Calculated properties

According to r2SCAN+rVV10, In₄LaPd (space group Cmcm) has a density of 8.22 g/cm³, an energy above competing phases of -12 meV/atom, a cohesive energy of 3.85 eV/atom and a states at Fermi level of 0.31 per eV per atom. According to r2SCAN+rVV10, ordered K₀.₅Na₁.₅Al₂S₃ (space group C2/m) has a net magnetic moment of 0.00 μB per atom. At the r2SCAN+U level, Cu₁₆FeO₂₄Sr₇ (space group C2) shows a formation energy of -1.49 eV per atom. According to r2SCAN, AgIn₃Sc₄ (103) (space group P4/mmm) has a surface energy of 1.16 J/m².